First-principles data

calcium hexafluorotitanate (Fm3̄m, no. 225) was studied in BEEF-vdW, where its calculated smallest direct gap equals 4.828 eV.
Within r2SCAN, SrAu₈Ag₃ (Cm, no. 8) is found to have a lattice constant a of 9.557 Å, a lattice constant b of 5.511 Å and a lattice parameter c of 9.632 Å.
The (1 0 0) surface plane of In₅P₂As₃ (I4̄m2, no. 119) (4.2 Å film) was studied in HSE06, where its E_vac − E_CBM equals 3.30 eV.
Within PBEsol, a neutral vacant selenium site (site 4 of 5) in Ti₃Se₅ (P1̄, no. 2) (32-atom cell) is found to have a DOS within ~0.4 eV of E_F of 0.694 states/eV per atom.
Sn₂Ge₆SeS₃Te₄ (Pm, no. 6) was studied in PBEsol, where its ΔH_f equals -0.20 eV/atom.
Within LDA, biphosphammite (H₆PNO₄) is found to have a calculated largest gap near E_F of 5.582 eV and a calculated energy separation between the highest filled and lowest empty states of 5.582 eV. Experiment gives it an optical gap of 6.8 eV (approximate one-photon absorption edge).
Within HSE06, a film with its surfaces parallel to the (101̄1) planes of Na₂Li₂PbSb₂ (about 8 Å thick (on the ordered crystal's own axes), with Ag for the outermost Li) is found to have a calculated band gap E_g of 0.64 eV.
The (1 0 0) surface plane of Hg₃Zn₂Te₅ (I4̄m2, no. 119) (6.7 Å film) was studied in r2SCAN, where its E_vac − E_CBM equals 3.92 eV.
The (110) surface of Bi3Te2Se2 (C2/m) (8.3 Å film) was studied in HSE06, where its ionization potential (IP) equals 4.47 eV.
Within r2SCAN, a neutral Pd vacancy (site 1 of 5) in CrPd14Ag (P4/mmm) (32-atom cell) is found to have a DOS within ~0.4 eV of E_F of 1.174 states/eV per atom, a spin polarisation in the vicinity of the Fermi level of 29.99 % and a maximum site-projected spin moment of 3.410 Bohr magnetons.
Within optB88-vdW, LaPd₃S₄ (Pm3̄n, no. 223) is found to have a calculated energy separation between the highest filled and lowest empty states of 0.000 eV.
Hf₂VTa₆C₆ (Immm, no. 71) was studied in r2SCAN, where its ΔH_f equals -0.71 eV/atom.
Within PBEsol, the (001) surface of CeSb (Fm-3m) (6.3 Å film) is found to have a DOS within ~0.2 eV of E_F of 4.322 states/eV per atom, a spin polarisation in the vicinity of the Fermi level of 93.44 % and a maximum site-projected spin moment of 0.859 Bohr magnetons.
Within rev-vdW-DF2, a zinc substitutional on lithium in LiSrBi (P4/nmm, no. 129) (1 in 8) (remark: doubtful: it includes the strain energy of another functional's geometry) is found to have a substitutional energy of 1.22 eV.
Within optB86b-vdW, Zr₁₀Si₇ (P3̄1m, no. 162) is found to have a DOS within ~0.4 eV of E_F of 0.627 states/eV per atom.
The (101̄1) surface plane of Ta₇Cr₆ (R3̄m, no. 166) (12.6 Å film) was studied in r2SCAN, where its DOS within ~0.2 eV of E_F equals 0.925 states/eV per atom.
Within HSEsol+SOC, NaBGeO4 (I-4) is found to have a calculated band gap E_g of 6.44 eV.
Within PBEsol, Zr₂TaSi₂ (P4/mbm, no. 127) is found to have a volume per atom of 17.2 Å^3/atom.
Cl substituting for S (site 1 of 3) in NbW3S3Se5 (P3m1) (1 in 9) was studied in rVV10, where its substitutional energy equals 0.92 eV.
The (1 0 1) surface plane of La₂YSb₂ (P4/mbm, no. 127) (7.7 Å film) was studied in optPBE-vdW (remark: doubtful: it includes the strain energy of another functional's geometry), where its surface energy γ equals 1.17 J m-2.
Within HISS, AcHO2 (P21) is found to have a CBM effective mass of 0.40 m_e.
Within r2SCAN, Ta3Nb5W6 (Amm2) is found to have a volume per atom of 17.0 Å^3/atom.
The (100) surface of CaAuGa (Imm2) (4.5 Å film) was studied in r2SCAN, where its DOS within ~0.2 eV of E_F equals 0.527 states/eV per atom.
A neutral vacant tin site (site 1 of 2) in Cd₃ZnSn₂O₈ (Pm, no. 6) (28-atom cell, from the pure elements) was studied in N12 (remark: doubtful: it includes the strain energy of another functional's geometry), where its formation energy E_f equals 10.48 eV.
An antimony substitutional on germanium (site 2 of 2) in Y₈Ge₅S (I4̄, no. 82) (1 in 10) was studied in r2SCAN+SOC (remark: doubtful: it includes the strain energy of another functional's geometry), where its substitutional energy equals -0.25 eV.
Ca4GeTe4Se (I4) was studied in PET-OMAD-S (machine-learned potential), where its volume per atom equals 29.5 Å^3/atom.
A neutral vacant strontium site in SrGe₂O₅ (P1̄, no. 2) (48-atom cell) was studied in r2SCAN, where its average outward displacement of the defect's nearest neighbors equals 0.069 Å and its displacement d_max of the most displaced host atom equals 0.355 Å.
corundum-type vanadium(III) oxide was studied in LDA, where its DOS within ~0.4 eV of E_F equals 0.825 states/eV per atom, its spin polarisation in the vicinity of the Fermi level equals 48.13 % and its maximum site-projected spin moment equals 1.258 Bohr magnetons. Experiment gives it an ordered moment of 1.2 μB (for V).
TaSi₃Ge₄ (P4̄3m, no. 215) was studied in BEEF-vdW, where its B_0 equals 67 GPa.
PbCd₃Se₂S₂ (Cm, no. 8) was studied in LDA, where its ΔH_f equals -0.54 eV/atom.
Within vdW-DF-cx, PdNi₂Al₃ (P4/mmm, no. 123) is found to have a calculated band gap E_g of 0.00 eV.
Within r2SCAN, MgHg₂SeTe₂ (Cm, no. 8) is found to have a ΔH_f of -0.52 eV/atom.